Computed values

Within AM05, Mo₂Ru [P3̄m1, #164] is found to have a calculated band gap of 0.00 eV.